formula  system  functional  remark  result
the reaction Al(CH3)Cl2* → AlCl2* + CH3* on Al-terminated Ni2Al3(10-11)  -  rev-vdW-DF2  this method puts whole depositions too far uphill  surface reaction energy ΔE, each adsorbate in its own cell 0.33 eV
α-AlF3(01-12), 5c site  ligand transfer F* + SiCl2(CH3)2 → Cl* + SiFCl(CH3)2, which hands Cl to a top Al atom (originally bonded to 5 F), lateral cell area of 1.92 nm²  HSE06-D3(BJ)//r2SCAN+rVV10  not checked against measurements; the ligand ends on another atom  ΔE_reaction, most strongly bound state found to noninteracting products 1.50 eV
the reaction CHCHCHCHC* → CCHCHCHC* + H* on Pt(111)  -  optB88-vdW//rev-vdW-DF2  not checked against measurements  surface reaction energy ΔE, each adsorbate in its own cell -0.20 eV
amorphous Na2Si2O5  reaction Si-O + HF → Si-F + H-O of one molecule with one Si-O bond, at one 1.58 Å bond picked for a low product, with the attacked Si bonded to 4 O, and the leaving O to 1 Si and 3 Na at angles of 98°, 104° and 114° to the bond  r2SCAN on r2SCAN+rVV10 geometries  the same calculation in r2SCAN+rVV10 missed its lab check on reaction energies; a learned potential made the glass; other bonds change too; the search is unsure in glasses with a metal; the molecule splits at another bond first; the attacked bond doesn't fully break  ΔE_r with respect to the isolated gas molecule and the empty glass host (exothermic if < 0) -1.31 eV